First-principles data

BaSeBr (#71) by optPBE-vdW (remark: without LO-TO splitting) -> highest zone-center phonon 254 cm⁻¹